Compound  Space group  Case  Method  Remark  Result
tetragonal Ta4IrCo  P4/mcc, no. 124  neutral point defect V_Co, cell size N_atoms = 24  HISS  -  near-Fermi-level density of states (DOS, window half-width ≈ 0.4 eV) 0.692 states/eV per atom
TiPdTe4  P-3m1  Sn substituting for Ti, 1 in 4  vdW-DF2  -  near-Fermi-level density of states (DOS, window half-width ≈ 0.4 eV) 0.455 states/eV per atom
rhombohedral Y4Ag2InGa  R-3m, no. 166  neutral point defect Ga_Y (14-fold site), cell size N_atoms = 32  r2SCAN  -  near-Fermi-level density of states (DOS, window half-width ≈ 0.4 eV) 0.601 states/eV per atom
MgAg2Ga5  Pbam  -  LDA  -  near-Fermi-level density of states (DOS, window half-width ≈ 0.4 eV) 0.331 states/eV per atom
rhombohedral Co3Al4  R3m, no. 160  -  r2SCAN  -  near-Fermi-level density of states (DOS, window half-width ≈ 0.4 eV) 0.575 states/eV per atom; spin polarization ratio near the Fermi energy -41.66 %; highest spin magnetic moment among all atomic sites 1.731 Bohr magnetons
monoclinic SrLa2Ag2Al7  C2/m, no. 12  neutral point defect V_Ag, cell size N_atoms = 36  r2SCAN  -  near-Fermi-level density of states (DOS, window half-width ≈ 0.4 eV) 0.437 states/eV per atom
Ba2CaIn2Sb4  C2/m  neutral Ba-on-Ca antisite, 36-atom cell  HSE06  -  near-Fermi-level density of states (DOS, window half-width ≈ 0.4 eV) 0.190 states/eV per atom
tetragonal Ba7Bi3O2  I4/mmm, no. 139  point defect W_Bi (9-fold site), 1 of 6 replaced  r2SCAN+SOC  -  near-Fermi-level density of states (DOS, window half-width ≈ 0.4 eV) 0.335 states/eV per atom
Au2Cu4Sn3Bi3  P3m1  -  r2SCAN  -  near-Fermi-level density of states (DOS, window half-width ≈ 0.4 eV) 0.406 states/eV per atom
tetragonal Mg3Pt12Ag  P4/mmm, no. 123  point defect Li_Mg (site 1 of 2), 1 of 6 replaced  PBEsol  -  near-Fermi-level density of states (DOS, window half-width ≈ 0.4 eV) 0.765 states/eV per atom
monoclinic Rb3As2  C2/c, no. 15  point defect Ba_Rb (10-fold site), 1 of 18 replaced  PBEsol  -  near-Fermi-level density of states (DOS, window half-width ≈ 0.4 eV) 0.771 states/eV per atom
SrMo2Si2C  P4/mmm  P substituting for C, 1 in 4  HSE03  -  near-Fermi-level density of states (DOS, window half-width ≈ 0.4 eV) 0.361 states/eV per atom
hexagonal ZnWN2  P63mc, no. 186  point defect Si_N (6-fold site), 6.25% Si substitution  MS1  -  near-Fermi-level density of states (DOS, window half-width ≈ 0.4 eV) 0.101 states/eV per atom
rhombohedral Y8C3N  R-3m, no. 166  -  r2SCAN  -  near-Fermi-level density of states (DOS, window half-width ≈ 0.4 eV) 0.692 states/eV per atom
orthorhombic Au4InBi  Cmcm, no. 63  -  r2SCAN  doubtful  near-Fermi-level density of states (DOS, window half-width ≈ 0.4 eV) 0.373 states/eV per atom
triclinic SnGe2Si4  P1, no. 1  -  GFN1-xTB (tight binding)  -  near-Fermi-level density of states (DOS, window half-width ≈ 0.4 eV) 0.113 states/eV per atom
tetragonal TaMnNi14  P4/mmm, no. 123  -  PBEsol  -  near-Fermi-level density of states (DOS, window half-width ≈ 0.4 eV) 1.409 states/eV per atom; spin polarization ratio near the Fermi energy -26.62 %; highest spin magnetic moment among all atomic sites 2.995 Bohr magnetons
tetragonal V3Mo2Pd  P4/mmm, no. 123  neutral point defect Mo_V (next to 4 Mo, 4 Pd and 6 V), cell size N_atoms = 24  HSE06  -  near-Fermi-level density of states (DOS, window half-width ≈ 0.4 eV) 0.646 states/eV per atom
Hf3Pt2Ag3  P-62m  -  HSE06  -  near-Fermi-level density of states (DOS, window half-width ≈ 0.4 eV) 0.381 states/eV per atom; Voigt–Reuss–Hill shear modulus 43.39 GPa; E_VRH 117.5 GPa; elastic modulus C11 188.1 GPa; elastic modulus C12 119.5 GPa; elastic modulus C13 99.75 GPa
γ-titanium monoaluminide  -  point defect Y_Ti, 1 of 16 replaced  LDA  -  near-Fermi-level density of states (DOS, window half-width ≈ 0.4 eV) 0.910 states/eV per atom
tetragonal Y8Sn5Bi  I-4, no. 82  neutral point defect V_Sn (site 2 of 2), cell size N_atoms = 28  r2SCAN+SOC  -  near-Fermi-level density of states (DOS, window half-width ≈ 0.4 eV) 0.783 states/eV per atom
tetragonal TaPt6Ga  P4/mmm, no. 123  point defect Mo_Ta, 1 of 4 replaced  r2SCAN  -  near-Fermi-level density of states (DOS, window half-width ≈ 0.4 eV) 0.401 states/eV per atom; spin polarization ratio near the Fermi energy 18.46 %; total spin moment m_s of the cell 1.499 Bohr magnetons; highest spin magnetic moment among all atomic sites 1.129 Bohr magnetons
Sc2CoNiGa10  P4/mmm  neutral Ga-on-Sc antisite, 28-atom cell  HSE06  -  near-Fermi-level density of states (DOS, window half-width ≈ 0.4 eV) 0.272 states/eV per atom
orthorhombic Ta3B4  Immm, no. 71  point defect S_B (3-fold site), 1 of 20 replaced  LDA  -  near-Fermi-level density of states (DOS, window half-width ≈ 0.4 eV) 0.306 states/eV per atom
Hf2Mn3Fe  R-3m  -  PBEsol  -  near-Fermi-level density of states (DOS, window half-width ≈ 0.4 eV) 1.112 states/eV per atom; spin polarization ratio near the Fermi energy 11.54 %; highest spin magnetic moment among all atomic sites 1.511 Bohr magnetons
hexagonal VW3B8  P6/mmm, no. 191  -  LDA  -  near-Fermi-level density of states (DOS, window half-width ≈ 0.4 eV) 0.488 states/eV per atom
tetragonal Hf3ZrMn2  P4/mmm, no. 123  -  MS-B86bl  -  near-Fermi-level density of states (DOS, window half-width ≈ 0.4 eV) 1.173 states/eV per atom
tetragonal WFe3Si2  P4/mmm, no. 123  -  LDA  -  near-Fermi-level density of states (DOS, window half-width ≈ 0.4 eV) 0.614 states/eV per atom
monoclinic V4FeGe3  C2/c, no. 15  -  r2SCAN  -  near-Fermi-level density of states (DOS, window half-width ≈ 0.4 eV) 0.704 states/eV per atom; spin polarization ratio near the Fermi energy -3.23 %; highest spin magnetic moment among all atomic sites 2.738 Bohr magnetons
delta-Al3Ni2  -  point defect Zr_Al (6-fold site), 1 of 18 replaced  HSE06  -  near-Fermi-level density of states (DOS, window half-width ≈ 0.4 eV) 0.245 states/eV per atom
MnAl3  I4/mmm  Pb substituting for Al (site 1 of 2), 1 in 27  HISS  -  near-Fermi-level density of states (DOS, window half-width ≈ 0.4 eV) 0.315 states/eV per atom; spin polarization ratio near the Fermi energy -7.17 %; total spin moment m_s of the cell 29.75 Bohr magnetons; highest spin magnetic moment among all atomic sites 3.856 Bohr magnetons
cubic PdNiIn2  Fm-3m, no. 225  neutral point defect V_Ni, cell size N_atoms = 32  N12  -  near-Fermi-level density of states (DOS, window half-width ≈ 0.4 eV) 0.424 states/eV per atom